Simulation summary

Within DD-PBE0 on HSE06 geometries, a Ga antisite on the P site in zinc-blende GaP (charge -1, spin 1/2, about Cs symmetry, nucleus: P with 4 Ga at 2.36 to 2.37 Å, 3.9 Å from the atom with the most spin, mean of 2 alike) (remark: the isotropic part lacks core polarization) is found to have an isotropic ³¹P hyperfine coupling constant of 59.1 MHz and a dipolar ³¹P hyperfine coupling T (A∥ = A_iso + 2T) of 18.8 MHz.
ZnO (space group P63mc) doped with 2.6×10²¹ cm⁻³ Ti (6.25% of the Zn sublattice) (periodic array of neutral dopants, at the undoped r2SCAN lattice, site symmetry m, no spin-orbit coupling) was studied in LAK on r²SCAN geometries (remark: the same calculation in HSE06 missed its lab check; another form is close in energy, and other methods may prefer it), where its theoretical Δ(EC − EV) on doping for the host-like band edges equals 0.046 eV.
Within LAK on r²SCAN geometries, an O atom (bonded to 3 In and 1 Zn; 3.40 Å from the defect) at an O vacancy holding one H (charge -1; as H on metal; the missing O was bonded to 3 In and 1 Ga; nearest metals Ga at 1.6 Å, In at 1.8 Å, In at 2.3 Å, In at 2.7 Å and In at 3.4 Å) in amorphous indium gallium zinc oxide with an atomic ratio of In:Ga:Zn = 3:1:1 (remark: such values missed their lab check; a learned potential made the glass; metals trap two of the electrons, and in HSE06 such forms are almost never as stable as charge +1) is found to have a C_Q(¹⁷O) of -3.06 MHz.
Within PBEsol ΔSCF on r²SCAN+rVV10 geometries, an O atom (in C5HF6O2; bonded to C, and to Sn of the surface; one of 2 alike) of reacted hexafluoroacetylacetone (enol) (split into C5HF6O2 (on Sn) and H (on O)) on bare rutile SnO2(110) (coverage 0.78 per nm²) (remark: not checked against measurements; other products may be lower) is found to have a shift in O 1s binding energy from O bonded to C in gaseous Hhfac of -0.89 eV.
the first transition state for NH3-assisted hydrolysis of the Si–N bond in the silicon nitride cluster model Si(NH2)F2-NHSiH3 in aqueous solution (3 further explicit waters, etchant at 1 mol/L, associative path; at this point: Si-O forms and H transfer) was studied in B3LYP-D4/C-PCM, where its distance between the central Si and the leaving N equals 1.691 angstrom, its imag. freq. (abs. value) equals 42 cm⁻¹, its Si···O distance for the bond being formed equals 2.753 angstrom and its angle between the forming bond and the leaving-group bond equals 77 deg.
substitutional Zn at a site 0.3 Å below the Ru(10-11) surface was studied in rev-vdW-DF2, where its Δz of Zn from the topmost clean-surface atoms (positive outward) equals -0.04 angstrom, its off-site displacement of Zn equals 0.26 angstrom, its shortest d(Zn–Ru) equals 2.64 angstrom, its Bader charge on Zn equals 0.21 e and its maximum host-atom displacement Δr_max equals 0.08 angstrom.
the transition state of the gas-phase ligand exchange Pt(CH3)2(cod) + SiH3N(CH3)2 → Pt(N(CH3)2)(CH3)(cod) + SiH3CH3 (singlet path; cod: 1,5-cyclooctadiene) was studied in ωB97X-D3(BJ), where its length of the breaking Pt–C bond equals 2.49 angstrom, its Mayer bond order of the breaking Pt–C bond equals 0.38, its length of the breaking Si–N bond equals 1.87 angstrom, its Mayer bond order of the breaking Si–N bond equals 0.71, its incipient Pt–N bond distance equals 2.21 angstrom and its Mayer bond order of the forming Pt-N bond equals 0.32.
polar orthorhombic HfO2 with Ti substituting for 6.25% of the cations ((001) film at +2% biaxial strain, one quasi-random Hf30Ti2O64 cell, uniform polarization reversal with the polar and spacer layers swapping roles) was studied in r²SCAN+rVV10 (remark: not checked against measurements), where its ΔE between final and initial polarization states, E_final − E_initial, with dopants kept on their original sites equals 0.0 meV per formula unit and its spontaneous polarization Ps (half the switched charge along c) equals 43.4 μC/cm2.
Within PBEsol on rescaled r²SCAN geometries, a neutral Si monovacancy in CoSi2 (Fm-3m, no. 225) (removed Si referred to the pure element) (remark: not checked against measurements) is found to have a defect formation energy of 2.59 eV.
Within r2SCAN, the rearranged defect that replaces one Al with C in AlLi (Fd-3m, no. 227) (remark: may depend on the cell's size) is found to have an Ω_rel (supercell size: 256 sites) of 5.9 Å³ and a d_min(defect–Al) of 1.93 angstrom.
Within r2SCAN, AlAs (space group F-43m) doped with 3.4×10²⁰ cm⁻³ Be occupying 1.56% of the Al sublattice (periodic array of neutral dopants, at the undoped r2SCAN lattice, no spin-orbit coupling) (remark: the same calculation in HSE06 missed its lab check) is found to have a Drude effective mass for an equal density of holes in the rigid bands of the undoped host of 0.539 m_0 and a bare plasma frequency ωp of the pristine host under rigid-band p-type doping to the same carrier density of 0.935 eV.
An F atom (in F3S; bonded to S, and to Zr of the surface; F-S 1.81 Å, F-surface Zr 2.29 Å) of reacted SF4 (split into F3S (on O and Zr) and F (on Zr)) on bare m-ZrO2(-111) surface (coverage 0.75 per nm²) was studied in HSE06 ΔSCF on r²SCAN+rVV10 geometries (remark: its lab check passed, but had no case like this; other products may be lower), where its F 1s core-level binding energy (CLBE, from the surface's pre-adsorption vacuum level, aligned to one measured peak) equals 690.86 eV.
SiGe (space group F-43m) doped with 7.3×10²⁰ cm⁻³ V occupying 3.12% of the Si sublattice (ordered alloy, periodic array of neutral dopants, at the undoped r2SCAN lattice, no spin-orbit coupling) was studied in TASK on r²SCAN geometries (remark: not checked against measurements), where its fraction of the conduction band edge state on vanadium equals 17 % and its conduction-band-edge spin splitting ΔEc (minority − majority) equals 0.045 eV.
Within optB88-vdW//rev-vdW-DF2, acac adsorbed on Ir(100) (acac: acetylacetonate) (remark: the same calculation in rev-vdW-DF2 missed its lab check) is found to have a formation energy (gas-phase references: CH4, H2O, H2) of 3.51 eV.
CH3CHO* on Pt(111) was studied in rev-vdW-DF2, where its minimum adsorbate–surface C–Pt distance equals 2.09 angstrom, its minimum adsorbate–surface O–Pt distance equals 2.18 angstrom, its C-H bond length of the adsorbed species equals 1.10 angstrom, its adsorbate C–C bond length equals 1.51 angstrom and its C-O bond length of the adsorbed species equals 1.39 angstrom.
diffusion of the interstitial N along the Σ3 (112)[1-10] symmetric tilt grain boundary in CsCl-type RuAl was studied in r2SCAN (remark: not checked against measurements), where its defect formation energy at the boundary minus that of the same defect in bulk RuAl equals -1.01 eV.
A Se-on-O substitution in c-In2O3 (net spin 0 μB at charge +6 and 1 μB at charge +5) was studied in HISS (remark: it has rearranged away from the named sites; one charge is never the lowest (negative U); an unsure charge correction; one vibration describes it poorly; from an extrapolated curve; such values missed their lab check), where its Huang–Rhys factor in charge state +5, starting from the geometry of charge state +6 equals 73.
Zn2SnO4 (P4122) with 3.12% F substitution for O (1.5×10²¹ cm⁻³) (periodic array of neutral dopants, site beside 3 Zn and 1 Sn, at the undoped r2SCAN lattice, site symmetry 1, no spin-orbit coupling) was studied in r2SCAN (remark: not checked against measurements; another form is close in energy, and other methods may prefer it), where its host-core-aligned shift of the valence band maximum (VBM) with doping equals -0.047 eV, its spectral weight retained by the valence band edge equals 93 %, its fraction of the valence band edge state on fluorine equals 0.1 %, its energy shift of the bottom of the conduction band on doping, with the cores of the host atoms lined up equals -0.122 eV, its unfolded spectral weight of the conduction band minimum equals 99 % and its fraction of the conduction band edge state on fluorine equals 0.8 %.
Within HSE06 on r²SCAN geometries, an H atom (neighbours In at 1.95 Å (which has 5 O), In at 2.07 Å (5 O); nearest O at 2.81 and 2.94 Å) at an O vacancy holding one H (charge -1; as H on metal; the missing O was bonded to 3 In; nearest metals In at 2.1 Å, In at 2.2 Å, In at 2.3 Å, Zn at 3.1 Å and Zn at 3.2 Å) in amorphous In-Zn oxide (In:Zn = 1:1) (remark: such values missed their lab check, which had only other elements; a learned potential made the glass; it may ionize in a larger cell; metals trap two of the electrons, and in HSE06 such forms are almost never as stable as charge +1) is found to have a ²H quadrupole coupling constant C_Q of 0.052 MHz and a quadrupolar asymmetry of 0.08.
Within r²SCAN on HSE06 geometries, Al on C's site next to a vacancy of C in C (Fd-3m) (charge -1, spin 1, about D3d symmetry, nucleus: C with 4 C at 1.54 to 1.55 Å, 2.46 Å from the atom with the most spin, mean of 6 alike) (remark: in a test radical the isotropic part was over 25% off the all-electron value) is found to have a carbon-13 contact hyperfine coupling of 5.67 MHz and a ¹³C anisotropic hyperfine parameter b (A∥ = a + 2b) of 1.15 MHz.
An O atom (bonded to 1 In, 1 Ga and 1 Zn at 1.84 to 2.06 Å) in amorphous indium gallium zinc oxide with an atomic ratio of In:Ga:Zn = 2:3:1 (defect-free, quenched sample 8) was studied in LAK on r²SCAN geometries (remark: such values missed their lab check; a learned potential made the glass), where its C_Q(¹⁷O) equals 5.32 MHz.
Within r²SCAN+rVV10//rev-vdW-DF2, SiF4 on the Si/Ti-terminated C54 TiSi2(131) surface (a < b < c setting) (remark: the same calculation in rev-vdW-DF2 missed its lab check) is found to have an adsorbate binding energy (negative = attractive) of -0.64 eV and a formation energy (gas-phase references: HF, SiH4, H2) of -6.18 eV.
Within r²SCAN molecular dynamics, the recoil ejection of Cl from the surface of HCl-modified (3.4 nm⁻²) reconstructed a-InGaZnO4 surface with OH (kick along the outward normal to the Cl atom, which has 1 Cl-Zn bond to the surface and is outermost, 1.16 nm² cell at 0 K) (remark: not checked against measurements; the fragment may still share charge with the slab where its flight was stopped; a learned potential made the glass; from the kinematics of one elastic head-on hit from behind, so not a sputtering threshold) is found to have a He ion energy at which the maximum energy transfer equals the threshold recoil energy of 15.2 eV, a Ne ion energy at which the maximum energy transfer equals the threshold recoil energy of 6.01 eV, an Ar ion energy at which the maximum energy transfer equals the threshold recoil energy of 5.58 eV, a Kr ion energy at which the maximum energy transfer equals the threshold recoil energy of 6.65 eV, a Xe ion energy at which the maximum energy transfer equals the threshold recoil energy of 8.30 eV and a threshold incident electron energy Eth for knock-on ejection of 83.1 keV.
Within rev-vdW-DF2, Al(C2H5)3 on Al/Co-terminated CoAl(110) with 4.4 preadsorbed C2H5 per nm² (0.91 nm² cell) (remark: an adsorbed state may be short-lived; it may split as it lands) is found to have an Al-C bond length of the adsorbed species of 1.98 angstrom and an adsorbate C–C bond length of 1.54 angstrom.